zinc aluminum selenide (ZnAl₂Se₄), two-dimensional crystal | DFT (PBEsol) (remark: without LO-TO splitting) | highest zone-center phonon 463 cm-1
NaOH (space group P4/nmm, tetragonal) | PBE+D3(BJ) | density 2.136 g/cm³ | mean distance to the nearest neighbour 1.429 Å | lattice constant a 4.440 Å | lattice constant c 3.155 Å | mean distance from the Na site to its 4 nearest neighbours 2.344 Å [expt.: NaOH (Cmcm): density = 2.03 g/cm³]
ordered Cd₀.₅Zn₀.₅Se (space group P4̄m2, tetragonal) | PET-OMat-S (machine-learned potential) | volume 26.6 Å³/atom
ZrTaC2 (space group R3m) | PET-OMAD-S (machine-learned potential) | formation energy -0.18 eV/atom
ordered Hf₀.₅Zr₀.₅Se₂ (space group Pmmn, orthorhombic) | HSE06@PBE | computed band gap 1.09 eV
cadmium bismuth oxide (Cd₂Bi₂O₇) (space group Fd3̄m, cubic) | MACE-MPA-0 (machine-learned potential) (remark: without LO-TO splitting) | highest zone-center phonon 664 cm-1
ordered AlP₀.₂₅As₀.₅Sb₀.₂₅ (space group P3m1, trigonal) | DFT (r2SCAN) | elastic constant C33 156.2 GPa | elastic constant C44 33.36 GPa | Poisson's ratio (Hill average) 0.261 | Vickers hardness (empirical estimate) 6.190 GPa | longitudinal speed of sound in a polycrystal 5.950 km/s | transverse speed of sound in a polycrystal 3.383 km/s
CuSbF2Cl2 (space group P4mm) | PBE+D3(BJ) | lattice constant a 3.657 Å | lattice constant c 7.985 Å | density 4.574 g/cm³ | mean distance to the nearest neighbour 2.300 Å
SnSiO4 (space group P2), -1% uniaxial strain along [010] | mBJ | electron effective mass 0.66 m_e
strontium lead tin oxide (Sr₂PbSnO₆) (space group Fm3̄m, cubic), lattice fixed to that of Sr₂TiSnO₆ | DFT (r2SCAN) | electron effective mass 0.22 m_e
Li2TaPO6 (space group R3) | TPSS | electron effective mass 1.26 m_e
cadmium strontium iridium oxide (Cd₂SrIrO₆) (space group Fm3̄m, cubic) | DFT (PBEsol) | density 6.785 g/cm³ | mean distance to the nearest neighbour 2.137 Å | lattice constant a 8.378 Å | mean distance from the Cd site to its 12 nearest neighbours 2.970 Å
ordered SnS₀.₅Se₀.₅ (space group P4/mmm, tetragonal) | PET-OMat-S (machine-learned potential) | volume 26.4 Å³/atom
lithium magnesium gallium oxide (LiMg₆GaO₈) (space group P4/mmm, tetragonal), [110] axis strained by +2%, remaining dimensions unchanged | DFT (PBE) (remark: doubtful) | hole mass (harmonic mean over directions) 1.450 m_e
titanium oxide (TiO₂) (space group P3₂21, trigonal), (0001)-plane biaxial strain: +1.6%, cell clamped out of plane | DFT (PBE) | lowest optical phonon at the zone centre (negative if imaginary) 68.37 cm⁻¹
B₂NP (space group Cm, monoclinic), (001)-plane biaxial strain: +0.75% | MACE-MPA-0 (machine-learned potential) | volume 9.0 Å³/atom